DFT results

DFT-PBEsol predicts that the (010) surface of MoTaV2C4 (C2/m) (film thickness 7.5 Å) has a nearest-neighbor distance averaged over all atoms of 2.046 angstrom, a slab thickness between the outermost nuclei of 6.145 angstrom and a shortest interatomic contact of 1.923 angstrom. DFT-PBEsol gives the (001) surface of NaNiSe2 (C2/c) (4.9 Å film) a nearest-neighbor distance averaged over all atoms of 2.388 angstrom, a slab thickness between the outermost nuclei of 3.687 angstrom and a shortest interatomic contact of 2.193 angstrom. PBE+D3(BJ) gives a nanosheet of Hf2As2BrI (Pmm2) (2-layer stack) a nearest-neighbor distance averaged over all atoms of 2.705 angstrom, a z_max − z_min of the atomic positions of 14.10 angstrom and a mean layer spacing of 8.115 angstrom. DFT-PBEsol gives the (001) surface of Ag2In5 (C2/m) (14.2 Å film) a nearest-neighbor distance averaged over all atoms of 2.919 angstrom, a slab thickness between the outermost nuclei of 13.35 angstrom and a shortest interatomic contact of 2.834 angstrom.